DFT results

1. polar orthorhombic (Pca21) Hf0.5Zr0.5O2 with Ta on 12.5% of the cation sites and N on 6.25% of the anion sites, stress-free, one quasi-random Hf14Zr14Ta4O60N4 cell, uniform polarization reversal with the polar and spacer layers swapping roles: r2SCAN+rVV10 (remark: not checked against measurements) relative energy of the reversed state (initial state = 0, dopants not redistributed) 40.1 meV per formula unit, P_sp (half the switching charge along c) 56.1 μC/cm²
2. wurtzite GaN in P63mc, As on N's site next to Li on Ga's site, in its lowest form at each charge: HSE06 (remark: not checked against measurements) lowest of the three principal elastic dipole components, charge -1, Fermi level pinned to the VBM (positive = lattice dilation) 11.4 eV, P_2 (principal elastic dipole components ordered P_1 ≤ P_2 ≤ P_3, positive = expansive), q = -1, E_F = E_VBM 20.0 eV, elastic dipole tensor, max. principal value (q = -1, E_F at VBM, > 0 for expansion) 20.0 eV
3. O interstitial at the SiO2/Si0.75Ge0.25(001) interface (Si0.75Ge0.25 strained to Si), 1.9 Å into the amorphous SiO2 from interface 1, bonded to 1 Ge + 2 Si at charge +1, bonded to 2 Si at charge -2, Fermi level at the VBM of Si0.75Ge0.25, against O2 molecules: HSE06 (remark: one site in one model; its depth differs with its charge; not checked against measurements) E_f (q = +1) -2.74 eV
4. zinc-blende BP in F-43m, interstitial As, charge +1: PBEsol (remark: from a small supercell, whose images affect the defect strongly) nearest-neighbor As–B distance 1.94 Å, bond-stretching force constant k between As and its nearest B neighbor 14.6 eV/Å², nearest-neighbor As–P distance 2.13 Å, bond-stretching force constant k between As and its nearest P neighbor 17.9 eV/Å², interatomic distance r(As–B) to the 2nd through 3rd closest B atoms 2.20 Å, bond-stretching force constant between arsenic and each of its 2nd to 3rd closest boron atoms 4.6 eV/Å²
5. polar orthorhombic (Pca21) Hf0.5Zr0.5O2 with La on 12.5% of the cation sites and Mo on 6.25% of the cation sites, stress-free, one quasi-random Hf13Zr13La4Mo2O64 cell, uniform polarization reversal with oxygen crossing the cation planes, through Pbcm: r2SCAN (remark: not checked against measurements) ferroelectric switching barrier 168.3 meV per formula unit, relative energy of the reversed state (initial state = 0, dopants not redistributed) 2.2 meV per formula unit, P_sp (half the switching charge along c) 77.0 μC/cm²
6. gaseous V(O)Et3⁺, doublet, rearranged, cation of: triethyloxovanadium: ωB97X-D3(BJ) R_V–O 1.541 Å, d_min(V–C) 2.002 Å
7. P on the Al site at the coincidence interface between RuAl(110) and N-terminated TiN(111), substitutional at the Al site under greatest compression, 1.64 nm² per solute, 13:21 supercell matching, rotation 11.3°, in-plane strain in TiN of 1.7% and -1.2%: r2SCAN (remark: not checked against measurements; an idealized interface, with no sites tried inside the TiN) E_seg relative to a substitutional site in bulk RuAl (negative if bound) 0.89 eV
8. a-GaZnO (Ga:Zn = 5:1), O atom (bonded to 3 Ga; 2.06 Å from the defect) at an O vacancy (charge +2; the missing O was bonded to 3 Ga; nearest metals Ga at 1.8 Å, Ga at 1.9 Å, Ga at 2.6 Å, Ga at 3.2 Å and Ga at 3.3 Å): r2SCAN (remark: not checked against measurements; a learned potential made the glass; includes a lasting rearrangement of the glass; without the cell's charged background, about 0.2 eV higher per unit of positive charge; with the core hole its sign may differ) initial-state oxygen 1s core-electron binding energy minus its mean value in the film without defects -0.35 eV, initial-state O 1s core-level shift (CLS) from the same atom's binding energy in the pristine structure -0.11 eV
9. splitting of chemisorbed SiFI2 into adsorbed SiI2 and a fluorine adatom on Si-terminated Mo5Si3(110): r2SCAN+rVV10//rev-vdW-DF2 (remark: the same calculation in rev-vdW-DF2 missed its lab check) activation energy (E_a) relative to the adsorbed reactant state 0.65 eV
10. (101) twin-boundary diffusion of interstitial C in MnP-type NiSi: RPBE (remark: not checked against measurements; some host atoms leave their sites in the lowest form) migration activation energy E_a,m parallel to [010] 1.03 eV, migration activation energy E_a,m parallel to [-101] 1.23 eV, lowest-direction migration energy relative to bulk 0.13 eV, migration barrier in the easiest direction minus the bulk's, plus the segregation energy -1.12 eV
11. tetragonal (P42/nmc) HfO2 with Ca on 6.25% of the cation sites and Nb on 12.5% of the cation sites, stress-free, one quasi-random Hf26Nb4Ca2O64 cell: r2SCAN+rVV10 (remark: this method missed its lab check; the tetragonal cell is distorted, and is tetragonal only on average; the cell is held, and may deform if free) mean strain-clamped static permittivity, electronic plus ionic 45.5, minimum principal value of the static relative permittivity tensor at fixed strain 17.9, intermediate principal static dielectric constant at constant strain 47.6, highest principal static relative permittivity at constant strain 70.9
12. amorphous In-Ga oxide (In:Ga = 1:5), O atom (bonded to 1 In and 2 Ga; 3.69 Å from the defect) at interstitial H (charge -1; as a hydroxyl; nearest metals Ga at 2.5 Å, Ga at 2.5 Å, Ga at 2.6 Å, Ga at 2.6 Å and Ga at 2.9 Å): r2SCAN (remark: not checked against measurements; a learned potential made the glass; metals trap two of the electrons, and in HSE06 such forms are almost never as stable as charge +1; includes a lasting rearrangement of the glass; without the cell's charged background, about 0.2 eV higher per unit of positive charge; with the core hole its sign may differ) initial-state oxygen 1s core-electron binding energy minus its mean value in the film without defects -0.04 eV, initial-state O 1s core-level shift (CLS) from the same atom's binding energy in the pristine structure -0.03 eV